Calculated properties

| Crystal | Space group | System | experiment | Method | Result |
|---|---|---|---|---|---|
| K2HgO2 | I4/mmm, no. 139 | - | - | r²SCAN+rVV10 | density ρ 5.00 g/cc; E_compound − E_competing phases -220 meV atom⁻¹; E_coh per atom 2.88 eV/atom |
| D03 Fe3Ge | - | - | - | r2SCAN | transport spin polarisation P_t 69 %; minimum directional plasma frequency 6.16 eV; largest principal value of the plasma frequency tensor 6.16 eV; ρλ product 8.1 10⁻¹⁶ Ω m²; best-axis ρλ product 8.1 10⁻¹⁶ Ω m²; product of bulk resistivity and mean free path along the least favourable axis 8.1 10⁻¹⁶ Ω m² |
| LaBeSi | P-6m2, no. 187 | - | - | LDA | ΔH_f -0.5 eV/atom |
| Cs7AuC58 | P2/m, no. 10 | wavelength: 633, thickness: 10 | - | r2SCAN | absolute reflectance anisotropy between polarizations at 633 nm 52 points; CIELAB a* − b* 37 |
| NaLiUO4 | Pmc2_1, no. 26 | - | - | HSE06 | calculated smallest direct gap 3.97 eV |
| La2CoFeO6 | C2/m, no. 12 | - | - | r²SCAN+U | density ρ 6.82 g/cc |
| ScTiRhPd | F-43m, no. 216 | - | - | PBEsol | density ρ 7.94 g/cc; DOS at the Fermi level 1.06 per eV per atom |
| KScSe2 | R-3m, no. 166 | - | - | r2SCAN | magnetic moment per atom 0.0 μB/atom |
| Na3Li4Mg3Cl13 | P63 | - | - | HSE06 | calculated band gap E_g 6.2 eV |
| L11 silver antimony telluride | - | - | - | HSE06+D3 | magnetic moment per atom 0.0 μB/atom |
| Co2Ni2BeB4 | Immm | - | - | r2SCAN | G-modulus 123.6 GPa; Young's modulus E 309 GPa |
| RbBiF4 | P2_1, no. 4 | - | RbBiF4 (Fm-3m): density = 6.3 g/cm³ | rev-vdW-DF2 | density ρ 4.86 g/cc; E_compound − E_competing phases 49 meV atom⁻¹ |